First-principles data

| compound | symmetry | system | theory | remark | result |
|---|---|---|---|---|---|
| amorphous indium gallium zinc oxide with an atomic ratio of In:Ga:Zn = 3:2:1 | - | Ga atom (bonded to 5 O; 3.98 Å from the defect) at interstitial H (charge -1; as H on metal; nearest metals In at 1.8 Å, In at 1.9 Å, Ga at 2.9 Å, Ga at 3.0 Å and Ga at 3.1 Å) | r2SCAN | not checked against measurements; a learned potential made the glass; usually not the lowest form at this charge; includes a lasting rearrangement of the glass; without the cell's charged background, about 0.2 eV higher per unit of positive charge; with the core hole its sign may differ | initial-state Ga 1s binding energy relative to the average for gallium in the defect-free film -0.03 eV; Ga 1s binding energy shift without final-state effects, relative to the same atom in the absence of the defect -0.08 eV |
| aqueous reaction Si(OH)₃-NHSiH₃ + HF₂⁻ (Si–N scission, SiN_x cluster model) | - | 1 M etchant, 2 more waters treated explicitly, associative channel, distinct from the lowest-lying path found | DLPNO-CCSD(T)/CBS//B3LYP-D4 plus ωB97M-V/SMD solvation | this method missed its lab check; ωB97M-V's Si-N barriers are far below those from measured etch rates | effective activation Gibbs energy at 25 °C (maximum rise above the lowest preceding minimum, reactants included) 62.3 kJ/mol |
| HfAl₃ | I4/mmm, tetragonal | unsupported 1.41-nm-thick nanosheet with (112) faces, made, D0_22, 6 atomic layers thick, T = 300 K, transport along [1-10] | RPBE on rescaled r²SCAN geometries | not checked against measurements | Sharvin conductance per unit width 6.24 G₀/nm; area-normalized ballistic conductance 0.338 ×10¹⁵ S/m²; ballistic conductance per unit area normalised by its bulk value 0.745; conductivity normalised by its bulk value at the same constant τ 0.354 |
| amorphous In-Ga-Zn oxide (In:Ga:Zn = 2:3:1) | - | O atom (bonded to 2 In, 1 Ga and 1 Zn at 1.87 to 2.30 Å), defect-free, quenched sample 5 | HSE06 on r²SCAN geometries | such values missed their lab check; a learned potential made the glass | ¹⁷O NMR quadrupolar coupling parameter C_Q -2.18 MHz |
| process H₂O₂ + Si(OH)₂(NHSiH₃)₂ → SiH₃(NH₂) + Si(OH)₂(OOH)(NHSiH₃) in the aqueous phase | - | purely implicit solvation in pure water, undissociated molecules at 1 M | r²SCAN-D4/SMD//B3LYP-D4 | checked against only a few measurements | ΔG at 25 °C -18.9 kJ/mol |
| (0001) LaF₃ surface | - | ligand transfer F* + TiCl4 → Cl* + TiFCl3, which hands Cl to a top La atom (originally bonded to 9 F; already with 2 Cl in place of as many F), periodic surface cell, 1.33 nm² in area | ωB97M-V//r²SCAN+rVV10 | not checked against measurements | adsorption energy of the unreacted molecule (negative = exothermic) -1.30 eV |
| amorphous gallium zinc oxide with an atomic Ga:Zn ratio of 1:1 | - | Ga atom (bonded to 4 O; 2.95 Å from the defect) at interstitial H (charge -1; as a hydroxyl; nearest metals Zn at 2.5 Å, Ga at 2.5 Å, Zn at 2.5 Å, Ga at 2.6 Å and Ga at 3.0 Å) | HSE06 on r²SCAN geometries | such values missed their lab check; a learned potential made the glass; metals trap two of the electrons; includes a lasting rearrangement of the glass | C_Q (e²qQ/h) of ⁷¹Ga -17.6 MHz |
| amorphous In-Ga-Zn oxide (In:Ga:Zn = 1:3:2) | - | Zn atom (bonded to 4 O; 2.67 Å from the defect) at an O vacancy with one H 2.1 Å away (charge -1; as H on metal; the missing O was bonded to 1 In, 1 Ga and 1 Zn; the metals nearest to the vacant site are Zn at 1.5 Å, Ga at 1.6 Å, In at 2.4 Å, Ga at 3.1 Å and Zn at 3.3 Å) | r2SCAN | not checked against measurements; a learned potential made the glass; the structure isn't a minimum in HSE06; metals trap two of the electrons, and in HSE06 such forms are almost never as stable as charge +1; without the cell's charged background, about 0.2 eV higher per unit of positive charge; with the core hole its sign may differ | initial-state Zn 1s binding energy relative to the average for zinc in the defect-free film 0.16 eV; Zn 1s binding energy shift without final-state effects, relative to the same atom in the absence of the defect 0.12 eV |
| amorphous indium gallium oxide with an atomic In:Ga ratio of 1:1 | - | Ga atom (bonded to 5 O; 3.96 Å from the defect) at interstitial H (charge -1; as a hydroxyl; nearest metals Ga at 2.4 Å, Ga at 2.6 Å, Ga at 2.6 Å, In at 2.7 Å and In at 3.4 Å) | r2SCAN | not checked against measurements; a learned potential made the glass; metals trap two of the electrons, and in HSE06 such forms are almost never as stable as charge +1; without the cell's charged background, about 0.2 eV higher per unit of positive charge; with the core hole its sign may differ | initial-state Ga 1s binding energy relative to the average for gallium in the defect-free film -0.09 eV; Ga 1s binding energy shift without final-state effects, relative to the same atom in the absence of the defect -0.01 eV |
| reaction Ni(CH2CHCH2)(Cp)* → Ni(Cp)* + CH2CHCH2* on Al/Ni-terminated NiAl(110) precovered with 22.4 Ni per nm² | - | slab area 0.94 × 10⁻¹⁴ cm² per cell | RPBE//rev-vdW-DF2 | the surface itself rearranges; the layer rearranges into a higher form than its reference, and a lower one may exist; only an estimate, as no saddle converged | apparent activation barrier, referenced to the gas-phase reactant -1.20 eV |
| alpha-quartz silicon(IV) oxide | - | nearest-neighbor B_Si–Naᵢ pair, lowest-energy configuration for each charge state | HSE06 | not checked against measurements | relaxation volume in charge state +1 with the Fermi level at the valence band maximum 6.2 Å3; V_rel (q = +1, EF = CBM) 23.0 Å3 |
| GeS₂ in the amorphous state | - | reaction S-S + CH3OH → S-OCH3 + H-S of one molecule with one S-S bond, at one 2.06 Å bond picked for a low transition state, with the attacked S bonded to 1 S and 1 Ge, and the leaving S to 1 S and 1 Ge at an angle of 93° to the bond, with the molecule beside it, before it reacts | r²SCAN+rVV10 | a learned potential made the glass | atoms-in-molecules (AIM) charge on the S undergoing attack -0.29 e; Bader charge on the leaving S atom -0.33 e; q_Bader(O of the molecule) -1.18 e; atoms-in-molecules (AIM) net charge of the transferred hydrogen 0.60 e |
| NH₄⁺-assisted Ge–Si cleavage by aqueous HF₂⁻ in the GeH(SiH₃)(OH)-SiH₃ model of SiGe | - | with 3 additional explicit waters, etchant as a preformed complex at 1 M, direct adduct-free alternative to the lowest pathway located | ωB97M-V/C-PCM//B3LYP-D4 | this method missed its lab check; ωB97M-V's barriers for Ge and SiGe are far above those from measured etch rates | effective activation Gibbs energy at 25 °C (maximum rise above the lowest preceding minimum, reactants included) 155.0 kJ/mol |
| elemental tantalum (Ta) | Im-3m, cubic | randomly distributed substitutional Mo on Ta sites, concentration of 12.0 per 100 host sites | r²SCAN on PBEsol geometries | - | approximate relative contribution of tantalum to the PDOS at EF 92 %; approximate relative contribution of molybdenum to the PDOS at EF 8 % |
| Cu(CH3N(CH2)CH2CH(CH3)O)(dmap) adsorbed on Al/Cu-terminated θ-CuAl2(101) | - | dmap: 1-dimethylamino-2-propoxide | RPBE//rev-vdW-DF2 | the same calculation in rev-vdW-DF2 missed its lab check; the surface itself rearranges; some starts fell apart, so it may be short-lived | formation energy relative to Cu(s), CH₄(g), NH₃(g), H₂O(g) and H₂(g) 11.56 eV |
| monoclinic hafnium(IV) oxide | P2₁/c, monoclinic | nearest-neighbor C_O–Zr_Hf pair, charge +3, spin 1/2, on the O site with 3 Hf at a mean 2.08 Å, about C1 symmetry, nucleus: O with 1 C at 1.38 Å, 1 Hf at 2.19 Å and 1 Zr at 2.22 Å, 1.38 Å from the atom with the most spin | PBEsol on HSE06 geometries | - | ¹⁷O hyperfine coupling (Axx + Ayy + Azz)/3 -4.40 MHz; axial component of the ¹⁷O hyperfine tensor, (A∥ − A_iso)/2 -18.2 MHz; e²qQ/h for ¹⁷O -6.79 MHz; net spin within the atom's Voronoi cell 0.112 electrons |